Simulation summary

Hg$_8$Zn$_3$RuTe$_{12}$ [P1], spin polarisation off
functional: r²SCAN+rVV10
mass density: 7.42 g/cm³
atomization energy per atom: 2.16 eV atom⁻¹
D(E$_F$): 0.041 per eV per atom

cation-ordered wurtzite Zn$_3$WN$_4$
functional: G₀W₀@r²SCAN
theoretical smallest vertical QP gap minus fundamental QP gap (G₀W₀ without e–h interaction): 0.25 eV

Ag16CdBe7Si8Te32 [I-4]
functional: HSEsol
heat of formation: -0.24 eV atom⁻¹

ScPt$_7$ [Fm$\bar{3}$m]
functional: r2SCAN
modulus of rigidity: 71 GPa
elastic modulus (E): 195 GPa

Ba2W2N5 [P21/c]
functional: r2SCAN
mass density: 6.34 g/cm³
energy above the lowest-energy combination of other phases: 17 meV per atom
atomization energy per atom: 5.79 eV atom⁻¹
D(E$_F$): 0.22 per eV per atom

NiTa2O6 [P42/mnm], (110) surface
functional: r2SCAN
molecular H$_2$ adsorption energy (DFT, r2SCAN): -0.26 eV

LuBiO$_4$ [P4/nbm]
functional: B3LYP
net spin moment: 0.00 μB per atom

Tl$_2$ZnSiTe$_4$ [I$\bar{4}$2m]
functional: r2SCAN
net spin moment: 0.00 μB per atom